DFT results

At the r2SCAN+D3(BJ) level, trigonal WPtSe2Te2 (space group P3m1, No. 156) shows a volume of 23.4 Å³/atom.

At the HSE06@PBE level, CaHCl (space group P4/nmm) shows a calculated direct gap Eg,dir of 5.185 eV.

According to DFT-PBE, tetragonal Pb3Hg3S2Se4 (space group P4mm, No. 99) has a formation energy from the elements of -0.28 eV/atom.

According to DFT-PBEsol, a sheet of Sn2Ge2P2IBr (remark: doubtful) has a VBM depth below vacuum of 5.25 eV.

At the GFN1-xTB (tight binding) level, InAlPAs (space group R3m) (+2% biaxial strain in the (10-10) plane, other dimensions held) shows an E(ε) − E(0) of 7.733 meV atom⁻¹ and a mean in-plane normal stress in the tension-positive convention of 2.533 GPa.

According to PET-MAD-S 1.6 (machine-learned potential), BiGaS2Te (space group Imm2) (remark: without LO-TO splitting) has a highest phonon wavenumber at q = 0 (without LO–TO splitting) of 373 cm^-1.

According to r2SCAN+rVV10, tetragonal Ca2ScVO6 (space group I4/m, No. 87) ((001) plane strained biaxially by -2%) has a calculated Eg of 1.93 eV.

According to DFT-PBEsol, monoclinic ordered Mg0.5Cd0.25Hg0.25Te (space group Cm, No. 8) ((001) plane strained biaxially by -1.5%) has a lattice constant a of 14.97 Å, a b-axis length of 4.526 Å, a cell length c of 8.017 Å, a volumetric mass density of 5.400 g cm⁻³, a mean nearest-neighbour distance of 2.781 Å and a shortest center-to-vertex distance in the Te coordination polyhedron of 2.766 Å.